Task: estimate the RPBE against the same mixture relaxed again result for trigonal Lu$_2$Hf$_2$N [P-3m1] (compare: mixture).
Answer: E$_{RPBE}$(compound) − E$_{RPBE}$(competing-phase mixture) 116 meV per atom

Q: What does r2SCAN+rVV10 give for MgAuTe2 [P-3m1]?
A: The cell volume per atom is 29.7 Å3/atom.

Q: What does r²SCAN give for Rh3AgSn2 [P-3m1]?
A: The ρ is 11.12 g/cm3, the energy above the convex hull of competing phases is 15 meV per atom, the E$_{coh}$ per atom is 4.62 eV atom⁻¹ and the D(E$_F$) is 0.51 per eV per atom.

Q: What does the study of adsorption in HSE06 (starting from r2SCAN's structures) give for the (001) face of tetragonal Ti$_2$Ga$_2$Al$_5$ [I4/mmm]?
A: The DFT-HSE06 adsorption energy of atomic chlorine is -0.92 eV.

Q: What does r2SCAN+rVV10 give for the (401) face of tetragonal V$_2$Ga$_5$ [P4/mbm]?
A: The workfunction is 4.63 eV.

Q: What does r2SCANh give for triclinic Y$_{23}$Fe$_8$SbO$_{48}$ [P1]?
A: The calculated band gap with SOC is 2.61 eV, the ρ is 5.28 g/cm3 and the energy above the convex hull of competing phases is 27 meV per atom.

Q: What does r²SCAN give for the (0001) face of rhombohedral Rh$_2$PtSn [R-3m]?
A: The workfunction is 5.12 eV.

Task: estimate the r²SCAN result for the (010) face of monoclinic SrTaF$_7$ [P2$_1$/m].
Answer: ionization potential 9.64 eV

Task: estimate the r²SCAN result for cubic BaPt [Fm-3m].
Answer: net spin moment 0.00 μB per atom

Q: What does DD-RSH-CAM with spin-orbit coupling give for monoclinic BaLu$_2$Hf$_4$S$_{12}$ [C2/m]?
A: The calculated smallest vertical gap relative to the band gap E$_g$, both from DD-RSH-CAM is 0.53 eV.

Task: estimate the r²SCAN result for monoclinic BaCu$_2$GeSe$_2$S$_2$ [C2].
Answer: calculated E$_g$^dir 0.74 eV

Q: What does r²SCAN give for trigonal Zr$_{10}$Pb$_3$B$_{16}$ [P3m1]?
A: The calculated bandgap is 0.00 eV.

Q: What does r2SCANh give for orthorhombic FrTaTeO$_6$ [Imma]?
A: The calculated E$_g$^dir is 4.43 eV and the ρ is 7.59 g/cm3.

Q: What does r²SCAN give for LaW2O7 [I4/mmm]?
A: The E$_f$ is -2.66 eV atom⁻¹.

Q: What does PBE0 give for calcium ferrite-type CaAl$_2$O$_4$?
A: The net spin moment is 0.00 μB per atom.

Q: What does r2SCAN+rVV10 give for triclinic Hf$_3$TiGe$_7$TcF$_{32}$ [P1]?
A: The ρ is 4.78 g/cm3, the energy above the convex hull of competing phases is 106 meV per atom and the E$_{coh}$ per atom is 4.95 eV atom⁻¹.

Q: What does HSE give for FeTi3TaO10 [Imma]?
A: The E$_f$ is -2.88 eV atom⁻¹.

Task: estimate the r²SCAN result for cubic silver orthovanadate [P-43n].
Answer: net spin moment 0.00 μB per atom

Q: What does r2SCAN+rVV10 give for tetragonal lead diselenide [I4/mcm]?
A: The B$_0$ is 54 GPa.

Q: What does HSE give for orthorhombic cesium lead fluoride [Cmcm]?
A: The net spin moment is 0.00 μB per atom.

Task: estimate the HSE result for orthorhombic barium zinc oxysulfide [Cmcm].
Answer: net spin moment 0.00 μB per atom

Q: What does r2SCAN+U give for tetragonal CaCo$_7$F$_{16}$ [I422]?
A: The largest atomic magnetic moment is 2.71 μB, the magnetisation μ$_{0M}$ is 0.14 T and the energy by which FM order is favored over the best competing order is -10 meV per magnetic atom.

Q: What does r²SCAN give for hexagonal Na$_2$TiMo$_3$N$_6$ [P6$_3$/mcm]?
A: The ρ is 6.49 g/cm3, the E$_{coh}$ per atom is 5.25 eV atom⁻¹ and the D(E$_F$) is 0.007 per eV per atom.

Task: estimate the derived from HSE06, and from the study of doping limits (r2SCAN, against HSE06's band edges) result for rhombohedral Li$_3$Y$_4$AgSe$_2$S$_6$ [R-3m].
Answer: separation of the n-type and p-type Fermi-level pinning energies 0.14 eV

Task: estimate the derived from HSE06, and from the study of doping limits (r2SCAN+rVV10, against HSE06's band edges) result for tetragonal Mg$_4$SbTe$_2$I [I-42m].
Answer: separation of the n-type and p-type Fermi-level pinning energies 0.50 eV

Task: estimate the r²SCAN result for the (103) face of tetragonal MgV$_2$O$_4$ [I4$_1$/amd].
Answer: surface energy σ 1.68 J m-2

Task: estimate the r²SCAN result for the (10-1) face of monoclinic Hf$_8$N [P2/m].
Answer: workfunction 4.09 eV

Task: estimate the r²SCAN result for the (001) surface of Cu15V9O32 [C2/m].
Answer: surface energy σ 0.49 J m-2

Q: What does r²SCAN give for Ba6Lu2Al4O15 [P2/c]?
A: The cell volume per atom is 15.5 Å3/atom.

Q: What does r2SCAN+rVV10 give for orthorhombic LiMgVO$_4$ [Cmcm]?
A: The elastic shear modulus is 62 GPa and the Young's modulus is 155 GPa.

Task: estimate the r²SCAN result for Mn3Os2Ir4 [I4/mmm].
Answer: net spin moment 0.00 μB per atom

Task: estimate the r2SCAN+U+rVV10 result for orthorhombic CuPdSi$_2$O$_6$ [Pmna].
Answer: cell volume per atom 11.7 Å3/atom